DFT results

r²SCAN gives WC-type TaAs a unit-cell parameter a of 3.412 Å, a unit-cell edge length c of 3.453 Å, a density of 12.21 g/cm^3 and a ⟨d_NN⟩ of 2.619 Å. r²SCAN gives AgBO2 [I-42d, tetragonal] a unit-cell parameter a of 4.671 Å, a unit-cell edge length c of 6.761 Å, a density of 6.785 g/cm^3 and a ⟨d_NN⟩ of 1.725 Å.